Calculated properties

| compound | system | method | remark | result |
|---|---|---|---|---|
| SiH3(NMe2) adsorbed on bare NiSi(010), in the setting Pnma, whose b is the shortest axis | non-dissociative adsorption, θ = 0.89 nm⁻² | rev-vdW-DF2 | not checked against measurements; may include a relaxation of the slab itself; the thin slab distorts; the surface is metastable, as it has a lower form | adsorption energy (negative if bound) -1.91 eV |
| C2H6/Cu(111), clean surface | non-dissociative adsorption, θ = 1.14 nm⁻² | r2SCAN+rVV10 | this method missed its lab check | adsorption energy (negative if bound) -0.27 eV |
| MoF6 on F/Mo(110) at an F precoverage of 10.7 atoms/nm² | in-plane cell area 1.12 nm² | optB88-vdW//rev-vdW-DF2 | the same calculation in rev-vdW-DF2 missed its lab check on clean surfaces; the layer rearranges into a higher form than its reference, and a lower one may exist; the layer has a lower arrangement that the search missed | adsorption energy E_ads (negative = bound) -1.93 eV; change in adsorption energy relative to the clean surface (positive = weaker binding) 0.88 eV |
| SO2 on mono-Cl-terminated Si(100)-(2×1), both dimer atoms carrying one Cl each | non-dissociative adsorption, θ = 0.85 nm⁻² | r2SCAN+rVV10 | not checked against measurements; at best metastable, as a reacted form is lower in r2SCAN+rVV10 | adsorption energy (negative if bound) -0.20 eV |